DFT results

* Li4Cu2SbAsS8 in P-4: r2SCAN meta-GGA formation energy from the elements -0.74 eV/atom
* CuAl3PN5 in P21: r2SCAN meta-GGA formation energy from the elements -1.11 eV/atom
* Ag2In8SbAs6Te3 in C2: r2SCAN meta-GGA formation energy from the elements -0.32 eV/atom
* Be4TeO7 in F-43m: r2SCAN meta-GGA formation energy from the elements -2.36 eV/atom
* ilmenite AgSbO3 in R-3: r2SCAN meta-GGA formation energy from the elements -1.13 eV/atom
* ullmannite-type PdSbSe: r2SCAN meta-GGA formation energy from the elements -0.44 eV/atom
* RuRh5Pd4Al8Ge2 in I-4m2: r2SCAN meta-GGA formation energy from the elements -0.86 eV/atom
* V4AlSi2As5 in Cmm2: r2SCAN meta-GGA formation energy from the elements -0.31 eV/atom
* Ba3Sr2Sn4O13 in Cmcm: r2SCAN+rVV10 formation energy from the elements -2.60 eV/atom
* lithium rhodium oxide (LiRh3O6) in Pnnm: r2SCAN meta-GGA formation energy from the elements -1.09 eV/atom
* TlCu15ZnBe7Ge8Te32 in P1: HSEsol formation energy from the elements -0.24 eV/atom
* Ba5In3HfTa3O18 in C2/m: r2SCANh formation energy from the elements -3.01 eV/atom